With PBEsol at r²SCAN's lattice, we obtain for an O–Mg defect pair (O(C)–Mg(C)) in cubic diamond (C) (charge 0, C1 but nearly Cs symmetry, atom: the defect's O, with 2 C and 1 Mg as neighbours) (remark: the ground state's spin is unsure) an ωE (stiffest axis, all other atoms clamped) of 886 cm-1.
With r2SCAN, we obtain for a F–P defect pair (Fᵢ–P(N)) in wurtzite GaN [P6₃mc] (charge +3, C1 symmetry, atom: the defect's P, with 2 N and 5 Ga as neighbours) (remark: the structure may be metastable in r2SCAN) an ωE (stiffest axis, all other atoms clamped) of 517 cm-1, a second-highest vibrational wavenumber from the single-atom partial Hessian (all other atoms frozen) of 478 cm-1 and a lowest vibrational wavenumber from the single-atom partial Hessian (all other atoms frozen) of 424 cm-1.
With r2SCAN, we obtain for a Si–N defect pair (Si(In)–N(O)) in c-In₂O₃ (charge +4, C1 symmetry, atom: the defect's Si, with 3 O and 1 N as neighbours) (remark: the defect has a further local mode, which wasn't calculated) an ωE (stiffest axis, all other atoms clamped) of 708 cm-1, a second-highest vibrational wavenumber from the single-atom partial Hessian (all other atoms frozen) of 615 cm-1 and a lowest vibrational wavenumber from the single-atom partial Hessian (all other atoms frozen) of 601 cm-1.
With r2SCAN, we obtain for a Si–Si defect pair (Si(Y)–Si(Y)) in C-type Y₂O₃ (charge +2, C1 symmetry, atom: one of the defect's two Si, with 4 O as neighbours) an ωE (stiffest axis, all other atoms clamped) of 603 cm-1, a second-highest vibrational wavenumber from the single-atom partial Hessian (all other atoms frozen) of 595 cm-1 and a lowest vibrational wavenumber from the single-atom partial Hessian (all other atoms frozen) of 557 cm-1.